Q: What does HSE06-D3(BJ)//r²SCAN+rVV10 with a ωB97M-V cluster correction give for the reaction SiCl3* + H* → SiCl2* + HCl(g) (elimination from an adsorbed fragment; the group's Cl leaves with the other site's H, and its Si atom bonds to that site) at neighbouring atoms of two dimers in one row (Ge-SiCl3 and Ge-H) on hydrogen-passivated (2×1) reconstruction of the silicon (001) surface, outside the reaction site (2.36 nm² supercell) (remark: not checked against measurements)?
A: The activation barrier is 3.29 eV and the reverse barrier (from the adsorbed products) is 1.47 eV.

Q: What does HSE06-D3(BJ)//r²SCAN+rVV10 give for the etch step (*Si)2(*SiH)SiH + CF2(g) → (*Si)2SiH-CF2-*SiH (CF2 inserting into the Si-Si dimer bond) on mono-H-terminated Si(100)-(2×1) (one H bonded to each dimer atom) (1.18 nm² supercell) (remark: r2SCAN+rVV10 missed its lab check on barriers)?
A: The activation barrier (from the adsorbed state) is 0.58 eV, the transition-state energy (relative to the separated reactants) is 0.42 eV, the reverse barrier is 2.83 eV and the overall barrier (largest rise from any state to a later one) is 0.58 eV.

Task: estimate the r²SCAN+rVV10 result for the reaction O-H* + SiMe3(OMe) → O-SiMe2(OMe)* + CH4 (first ligand exchange) on amorphous SiO2 with 4.1 OH per nm² (1.45 nm² cell) (remark: this method missed its lab check on barriers; a higher saddle may lie on the way; one patch of a glass that a learned potential made; the reference surface relaxed to a lower form).
Answer: activation barrier (from the adsorbed state) 1.80 eV, transition-state energy (relative to the separated reactants) 0.78 eV, reverse barrier (from the adsorbed products) 2.68 eV and overall barrier (largest rise from any state to a later one, desorption included) 1.80 eV

Task: estimate the r²SCAN+rVV10 result for the reaction SbH3(g) → SbH2* + H* (dissociative adsorption) at two bonded surface atoms (bare Ge and bare Ge) on otherwise H-saturated Ge(110) (1.36 nm² supercell) (remark: this method missed its lab check on barriers).
Answer: activation barrier (from the adsorbed state) 0.55 eV, transition-state energy (relative to the separated reactants) -0.14 eV and reverse barrier 1.94 eV

Task: estimate the rev-vdW-DF2//r²SCAN+rVV10 result for the reaction ZnEt2 → ZnEt* + Et* (ZnEt2 = diethylzinc) on TiN(100) (clean surface) (surface cell area 1.16 nm²) (remark: r2SCAN+rVV10 missed its lab check on barriers).
Answer: activation barrier (from the adsorbed state) 1.19 eV and transition-state energy (relative to the separated reactants) 0.28 eV

Task: estimate the optB88-vdW//r²SCAN+rVV10 result for the reaction N-H* + Si3H8 → N-SiH2(SiH3)* + SiH4 on NH2/NH-terminated amorphous Si3N4 (4.3 NH2/nm², 4.3 NH/nm²) (surface cell area 1.16 nm²) (remark: r2SCAN+rVV10 missed its lab check on barriers; its edge-sharing tetrahedra may be unusually reactive; one patch of a glass that a learned potential made; other bonds change too; the saddle may be that of another motion; the slab has a lower form).
Answer: activation barrier (from the adsorbed state) 1.22 eV and transition-state energy (relative to the separated reactants) 0.51 eV